η-Mo₃Co₃C / r2SCAN / volume per atom: 12.1 Å³/atom
(130) thallium(III) sulfide surface (Cc) / r2SCAN+rVV10 / γ_surf: 0.35 J/m2
HgZnSe₂ (R3m) / r2SCAN+rVV10 / shear modulus G: 19 GPa / Young's modulus (Y): 51 GPa
(112) Li₂B₂S₅ surface (Cmcm) / r2SCAN+rVV10 / γ_surf: 0.28 J/m2
ZnV3O7 (Pnma) / r2SCANh / volume per atom: 12.1 Å³/atom
SrV₃O₈ (C2/m) / r2SCAN+U (remark: the magnetic order is undecided) / largest local moment: 0.77 μ_B / saturation magnetisation μ_0M_s: 0.07 T / energetic preference for ferromagnetism over the lowest-lying alternative ordering: 0.0 meV per magnetic atom
GeI₂Br₂ (C2/c) / r2SCAN+rVV10 / bulk modulus: 8 GPa
NaGa₅O₈ (Cm) / HSE06 / formation energy from the elements: -1.94 eV per atom